Calculated properties

a single Rh adatom on W(100); transition-state theory on PBEsol with r2SCAN+rVV10's prefactor (remark: the same calculation in r2SCAN+rVV10 missed its lab check on barriers; the prefactor is assumed, and may be tenfold off); rate constant kex(25 °C) per path for exchange with a surface atom 1.9e-12 s⁻¹; rate constant kex(100 °C) per path for exchange with a surface atom 1.2e-07 s⁻¹; rate constant kex(250 °C) per path for exchange with a surface atom 0.039 s⁻¹; rate constant kex(400 °C) per path for exchange with a surface atom 44 s⁻¹
isolated Cu adatom on Cu(111) with in-surface Mo at a concentration of 1/4 ML; transition-state theory on r2SCAN+rVV10 with PBEsol's prefactor (remark: not checked against measurements; the added element's arrangement is assumed; the prefactor is assumed, and may be tenfold off); rate constant kex(250 °C) per path for exchange with a surface atom 1.1e+07 s⁻¹
single W adatom on the Al(111) surface alloy with 25 at.% Mn in the outermost layer; transition-state theory on RPBE (remark: not checked against measurements; the search for paths was incomplete; a lower site may have been missed; the adatom is metastable, as it's lower once it enters or rearranges the surface; the adatom is partly embedded, or the surface buckles under it; the added element's arrangement is assumed; the prefactor is assumed, and may be tenfold off); rate constant kex(25 °C) per path for exchange with a surface atom 4.2e+07 s⁻¹; rate constant kex(100 °C) per path for exchange with a surface atom 5.7e+08 s⁻¹; rate constant kex(250 °C) per path for exchange with a surface atom 1.2e+10 s⁻¹; rate constant kex(400 °C) per path for exchange with a surface atom 7.2e+10 s⁻¹
a single Ti adatom on Ag(110); transition-state theory on RPBE with r2SCAN+rVV10's prefactor (remark: the same calculation in r2SCAN+rVV10 missed its lab check on barriers; the adatom is metastable, as it's lower once it enters or rearranges the surface; the prefactor is assumed, and may be tenfold off; only a scale, as the barrier is under 3 kT); rate constant kex(250 °C) per path for exchange with a surface atom 3.4e+11 s⁻¹; rate constant kex(400 °C) per path for exchange with a surface atom 6.1e+11 s⁻¹
Mn adatom on Fe(100); transition-state theory on r2SCAN+rVV10 with RPBE's prefactor (remark: this method missed its lab check on barriers; functionals disagree on its spin; the prefactor is assumed, and may be tenfold off); rate constant kex(25 °C) per path for exchange with a surface atom 0.012 s⁻¹; rate constant kex(100 °C) per path for exchange with a surface atom 8.9 s⁻¹; rate constant kex(250 °C) per path for exchange with a surface atom 16000 s⁻¹; rate constant kex(400 °C) per path for exchange with a surface atom 1e+06 s⁻¹
Os adatom on Pt(100); transition-state theory on PBEsol with r2SCAN+rVV10's prefactor (remark: the same calculation in r2SCAN+rVV10 missed its lab check on barriers; the adatom is metastable, as it's lower once it enters or rearranges the surface; the prefactor is assumed, and may be tenfold off; only a scale, as the barrier is under 3 kT); rate constant kex(25 °C) per path for exchange with a surface atom 1.9e+11 s⁻¹; rate constant kex(100 °C) per path for exchange with a surface atom 3.3e+11 s⁻¹; rate constant kex(250 °C) per path for exchange with a surface atom 6e+11 s⁻¹; rate constant kex(400 °C) per path for exchange with a surface atom 8.3e+11 s⁻¹
a single Hf adatom on Rh(110); transition-state theory on r2SCAN+rVV10 with PBEsol's prefactor (remark: this method missed its lab check on barriers; the adatom is metastable, as it's lower once it enters or rearranges the surface; the slab's magnetism may be an artefact; the prefactor is assumed, and may be tenfold off); rate constant kex(25 °C) per path for exchange with a surface atom 1.9e+06 s⁻¹; rate constant kex(100 °C) per path for exchange with a surface atom 2.8e+07 s⁻¹; rate constant kex(250 °C) per path for exchange with a surface atom 5.9e+08 s⁻¹; rate constant kex(400 °C) per path for exchange with a surface atom 3.2e+09 s⁻¹
a single Co adatom on Ru(0001) with Sb in a quarter of its top layer; transition-state theory on RPBE with PBEsol's prefactor (remark: not checked against measurements; the added element's arrangement is assumed; the prefactor is assumed, and may be tenfold off); rate constant kex(25 °C) per path for exchange with a surface atom 7.9 s⁻¹; rate constant kex(100 °C) per path for exchange with a surface atom 1600 s⁻¹; rate constant kex(250 °C) per path for exchange with a surface atom 720000 s⁻¹; rate constant kex(400 °C) per path for exchange with a surface atom 2.1e+07 s⁻¹
In adatom on Mo(211); transition-state theory on RPBE with r2SCAN+rVV10's prefactor (remark: the same calculation in r2SCAN+rVV10 missed its lab check on barriers; the prefactor is assumed, and may be tenfold off); rate constant kex(25 °C) per path for exchange with a surface atom 1.7e-14 s⁻¹; rate constant kex(100 °C) per path for exchange with a surface atom 2.8e-09 s⁻¹; rate constant kex(250 °C) per path for exchange with a surface atom 0.0026 s⁻¹; rate constant kex(400 °C) per path for exchange with a surface atom 5.2 s⁻¹
a single Al adatom on Ta(100); transition-state theory on PBEsol with r2SCAN+rVV10's prefactor (remark: the same calculation in r2SCAN+rVV10 missed its lab check on barriers; the prefactor is assumed, and may be tenfold off); rate constant kex(25 °C) per path for exchange with a surface atom 9e-18 s⁻¹; rate constant kex(100 °C) per path for exchange with a surface atom 9.2e-12 s⁻¹; rate constant kex(250 °C) per path for exchange with a surface atom 6.6e-05 s⁻¹; rate constant kex(400 °C) per path for exchange with a surface atom 0.42 s⁻¹